Task: estimate the r2SCAN result for ordered CaGa<sub>1.5</sub>Al<sub>2.5</sub> (space group Ibam).
Answer: interband ε<sub>2</sub> at 3 eV 26 and interband ε<sub>2</sub> at 5 eV 4.9

Q: What does r2SCAN give for Sr<sub>3</sub>Pd<sub>2</sub>Au (space group Cmmm)?
A: The interband ε<sub>2</sub> at 3 eV is 6.3 and the interband ε<sub>2</sub> at 5 eV is 4.1.

Task: estimate the r2SCAN result for Ni3Cu (space group Pmm2).
Answer: interband ε<sub>2</sub> at 3 eV 9.7 and interband ε<sub>2</sub> at 5 eV 4.8

Q: What does r2SCAN give for Rh6Zn5Sb (space group Immm)?
A: The interband ε<sub>2</sub> at 0.5 eV is 22, the interband ε<sub>2</sub> at 0.75 eV is 20, the interband ε<sub>2</sub> at 1 eV is 18, the interband ε<sub>2</sub> at 1.25 eV is 17, the interband ε<sub>2</sub> at 1.5 eV is 19 and the interband ε<sub>2</sub> at 2 eV is 18.

Q: What does r2SCAN give for Sr<sub>2</sub>Pd<sub>4</sub>PtGe<sub>3</sub> (space group P-4m2)?
A: The interband ε<sub>2</sub> at 0.5 eV is 70, the interband ε<sub>2</sub> at 0.75 eV is 40, the interband ε<sub>2</sub> at 1 eV is 26, the interband ε<sub>2</sub> at 1.25 eV is 19, the interband ε<sub>2</sub> at 1.5 eV is 16 and the interband ε<sub>2</sub> at 2 eV is 13.

Task: estimate the r2SCAN result for NbRhZn<sub>2</sub> (space group Pmmn).
Answer: interband ε<sub>2</sub> at 3 eV 15 and interband ε<sub>2</sub> at 5 eV 12

Task: estimate the r2SCAN result for Y3IrGa5 (space group P-62m).
Answer: interband ε<sub>2</sub> at 3 eV 18 and interband ε<sub>2</sub> at 5 eV 10

Q: What does r2SCAN give for YSc<sub>2</sub>Cu<sub>9</sub> (space group R-3m)?
A: The interband ε<sub>2</sub> at 3 eV is 9.0 and the interband ε<sub>2</sub> at 5 eV is 6.2.

Task: estimate the r2SCAN result for Sr<sub>2</sub>CuMnO<sub>3</sub>S (space group P4/nmm).
Answer: interband ε<sub>2</sub> at 3 eV 1.2 and interband ε<sub>2</sub> at 5 eV 4.3

Q: What does r2SCAN give for Ta<sub>8</sub>B<sub>11</sub> (space group Imm2)?
A: The interband ε<sub>2</sub> at 3 eV is 17 and the interband ε<sub>2</sub> at 5 eV is 11.

Task: estimate the r2SCAN result for NiCu<sub>2</sub>Zn (space group P4/mmm).
Answer: interband ε<sub>2</sub> at 0.5 eV 23, interband ε<sub>2</sub> at 0.75 eV 42, interband ε<sub>2</sub> at 1 eV 37, interband ε<sub>2</sub> at 1.25 eV 28, interband ε<sub>2</sub> at 1.5 eV 24 and interband ε<sub>2</sub> at 2 eV 28

Task: estimate the r2SCAN result for Zr4AlPN2 (space group P-6m2).
Answer: interband ε<sub>2</sub> at 0.5 eV 40, interband ε<sub>2</sub> at 0.75 eV 44, interband ε<sub>2</sub> at 1 eV 35, interband ε<sub>2</sub> at 1.25 eV 30, interband ε<sub>2</sub> at 1.5 eV 26 and interband ε<sub>2</sub> at 2 eV 21

Task: estimate the r2SCAN result for La<sub>6</sub>NiGe<sub>2</sub> (space group P-62m).
Answer: interband ε<sub>2</sub> at 0.5 eV 62, interband ε<sub>2</sub> at 0.75 eV 55, interband ε<sub>2</sub> at 1 eV 50, interband ε<sub>2</sub> at 1.25 eV 36, interband ε<sub>2</sub> at 1.5 eV 26 and interband ε<sub>2</sub> at 2 eV 19

Q: What does r2SCAN give for Sc<sub>2</sub>Fe<sub>3</sub>Ru (space group R-3m)?
A: The interband ε<sub>2</sub> at 0.5 eV is 57, the interband ε<sub>2</sub> at 0.75 eV is 46, the interband ε<sub>2</sub> at 1 eV is 38, the interband ε<sub>2</sub> at 1.25 eV is 36, the interband ε<sub>2</sub> at 1.5 eV is 36 and the interband ε<sub>2</sub> at 2 eV is 23.

Task: estimate the r2SCAN result for Sr3Au2 (space group P4/mbm).
Answer: interband ε<sub>2</sub> at 3 eV 3.2 and interband ε<sub>2</sub> at 5 eV 3.1

Task: estimate the r2SCAN result for MgNbAu<sub>2</sub> (space group P4/mmm).
Answer: interband ε<sub>2</sub> at 3 eV 13 and interband ε<sub>2</sub> at 5 eV 7.0

Q: What does r2SCAN give for Sr3RhCu (space group P21/m)?
A: The interband ε<sub>2</sub> at 3 eV is 7.2 and the interband ε<sub>2</sub> at 5 eV is 2.5.

Task: estimate the r2SCAN result for Ba4Cu3Ag (space group Pmm2).
Answer: interband ε<sub>2</sub> at 3 eV 6.2 and interband ε<sub>2</sub> at 5 eV 2.2

Task: estimate the r2SCAN+rVV10 result for YPo (space group Fm-3m).
Answer: interband ε<sub>2</sub> at 3 eV 4.5 and interband ε<sub>2</sub> at 5 eV 11

Task: estimate the r2SCAN result for Mn<sub>2</sub>Ni<sub>9</sub>In (space group P4/mmm).
Answer: interband ε<sub>2</sub> at 0.5 eV 44, interband ε<sub>2</sub> at 0.75 eV 38, interband ε<sub>2</sub> at 1 eV 33, interband ε<sub>2</sub> at 1.25 eV 32, interband ε<sub>2</sub> at 1.5 eV 27 and interband ε<sub>2</sub> at 2 eV 25

Q: What does r2SCAN give for YPd<sub>5</sub>As (space group P4/mmm)?
A: The interband ε<sub>2</sub> at 3 eV is 12 and the interband ε<sub>2</sub> at 5 eV is 9.0.

Q: What does r2SCAN give for Hf<sub>2</sub>MoNi (space group P4/mmm)?
A: The interband ε<sub>2</sub> at 0.5 eV is 64, the interband ε<sub>2</sub> at 0.75 eV is 53, the interband ε<sub>2</sub> at 1 eV is 41, the interband ε<sub>2</sub> at 1.25 eV is 30, the interband ε<sub>2</sub> at 1.5 eV is 25 and the interband ε<sub>2</sub> at 2 eV is 20.

Task: estimate the r2SCAN result for Y2ZrAu6 (space group C2/m).
Answer: interband ε<sub>2</sub> at 3 eV 11 and interband ε<sub>2</sub> at 5 eV 10

Q: What does r2SCAN give for ScMgZr2C (space group P4/mmm)?
A: The interband ε<sub>2</sub> at 0.5 eV is 12, the interband ε<sub>2</sub> at 0.75 eV is 17, the interband ε<sub>2</sub> at 1 eV is 20, the interband ε<sub>2</sub> at 1.25 eV is 21, the interband ε<sub>2</sub> at 1.5 eV is 19 and the interband ε<sub>2</sub> at 2 eV is 16.

Task: estimate the r2SCAN result for LaMg<sub>7</sub> (space group P-6m2).
Answer: interband ε<sub>2</sub> at 3 eV 6.5 and interband ε<sub>2</sub> at 5 eV 2.3

Task: estimate the r2SCAN+rVV10 result for Ba<sub>3</sub>Ag<sub>2</sub>Bi<sub>4</sub> (space group C2/m).
Answer: interband ε<sub>2</sub> at 3 eV 14 and interband ε<sub>2</sub> at 5 eV 5.8

Q: What does r2SCAN give for LiTl (space group Pm-3m)?
A: The interband ε<sub>2</sub> at 3 eV is 0.79 and the interband ε<sub>2</sub> at 5 eV is 4.6.

Task: estimate the r2SCAN result for LaRu<sub>2</sub>Zn<sub>2</sub>B (space group P4/mmm).
Answer: interband ε<sub>2</sub> at 3 eV 14 and interband ε<sub>2</sub> at 5 eV 5.6

Task: estimate the r2SCAN result for Sc<sub>2</sub>Zr<sub>5</sub>Al (space group Amm2).
Answer: interband ε<sub>2</sub> at 3 eV 15 and interband ε<sub>2</sub> at 5 eV 7.0

Task: estimate the r2SCAN result for Sr<sub>3</sub>PdAu<sub>2</sub> (space group Cmmm).
Answer: interband ε<sub>2</sub> at 3 eV 5.9 and interband ε<sub>2</sub> at 5 eV 4.1

Q: What does r2SCAN give for Sr<sub>3</sub>Ca<sub>2</sub>Pd<sub>2</sub> (space group C2/m)?
A: The interband ε<sub>2</sub> at 0.5 eV is 59, the interband ε<sub>2</sub> at 0.75 eV is 50, the interband ε<sub>2</sub> at 1 eV is 40, the interband ε<sub>2</sub> at 1.25 eV is 24, the interband ε<sub>2</sub> at 1.5 eV is 15 and the interband ε<sub>2</sub> at 2 eV is 6.8.

Q: What does r2SCAN give for BaLaAu<sub>2</sub> (space group Pmn2<sub>1</sub>)?
A: The interband ε<sub>2</sub> at 0.5 eV is 74, the interband ε<sub>2</sub> at 0.75 eV is 48, the interband ε<sub>2</sub> at 1 eV is 34, the interband ε<sub>2</sub> at 1.25 eV is 23, the interband ε<sub>2</sub> at 1.5 eV is 16 and the interband ε<sub>2</sub> at 2 eV is 8.8.